DFT results

Crystal & Symmetry & System & Theory & ΔE_H* (anion site) [eV] \\
\hline
LiCrTiO$_{4}$ (lithium chromium titanate) & Imma & (110) surface plane & r2SCAN+U & -0.28 \\
Mn$_{2}$O$_{8}$V$_{3}$ & C2/m & (31$\bar{1}$) surface plane, on: anion & r2SCAN+U & -0.73 \\
orthorhombic perovskite scandium chromite & - & (121) surface plane & r2SCAN+U & -0.70 \\
Cu$_{3}$O$_{19}$Ta$_{7}$ & P6$_{3}$/m & (10$\bar{1}$0) surface plane & r2SCAN & -0.29 \\
Fe$_{4}$O$_{5}$ & Cmcm & (130) surface plane & r2SCAN+U & -0.85 \\
LuO$_{3}$Ti perovskite & - & (100) surface plane & r2SCAN+U & 0.56 \\
CaO$_{4}$V$_{2}$ & P2$_{1}$/c & (010) surface plane & r2SCAN+U & -0.68 \\
Gd$_{2}$O$_{15}$W$_{4}$ & P2$_{1}$/c & (010) surface plane & r2SCAN+U & -0.21 \\
B$_{2}$GeNiO$_{6}$ & R$\bar{3}$ & (10$\bar{1}$4) surface plane & r2SCAN+U & 0.42 \\
CuMnO2 & C2/m & (100) surface & r2SCAN+U & 0.21 \\
AlO$_{3}$V & R$\bar{3}$ & (100) surface plane & r2SCAN+U & -0.19 \\
Ca$_{2}$Mn$_{3}$O$_{8}$ & C2/m & (100) surface plane, on: anion & r2SCAN & -0.41 \\
trirutile-type magnesium tantalate & - & (100) surface plane & r2SCAN & 0.53 \\
MnO$_{5}$V$_{2}$ & Cmcm & (010) surface plane & r2SCAN+U & -0.38 \\
Ba$_{3}$CoO$_{5}$ & I4/mcm & (100) surface plane, on: anion & r2SCAN & -1.21 \\
α-manganese molybdate & - & (110) surface plane, on: anion & r2SCAN+U & 0.22 \\
Lu$_{2}$O$_{7}$Ru$_{2}$ & Fd$\bar{3}$m & (110) surface plane & r2SCAN & -1.17 \\
Rh2O3(II)-type iron(III) oxide & - & (100) surface plane & r2SCAN+U & -0.76 \\